Compound	Symmetry	System	Functional	Result
BN	F-43m	Be on B's site at the perfect screw dislocation, Burgers vector 1/2⟨110⟩, line along ⟨110⟩, lowest core structure found, one defect per 10.2 Å of line	r2SCAN	distance from Be to its nearest atom (in the bulk, charge -1) 1.65 Å; Löwdin charge of Be (in the bulk, charge -1) 1.60 e
AlAs	F-43m	Be_Al substitutional defect in the Al core of a 60° full dislocation, Burgers vector 1/2⟨110⟩, line along ⟨110⟩, glide plane (111), core structure: glide set, with a 5/7 ring and a single period, one defect per 16.1 Å of line	r2SCAN	distance from Be to its nearest atom (at the core, charge -1) 2.16 Å; Löwdin charge of Be (at the core, charge -1) 1.33 e; distance of its best site from the core's centre (charge -1) 1.1 Å; excess Voronoi volume of its best site in the clean core (charge -1) 18.6 %